Calculated properties

formula & symmetry & method & median optical transition energy E$_{med}$ [eV] \\
\hline
Fr4AuBr3 & Cmmm & TASK & 11.45 \\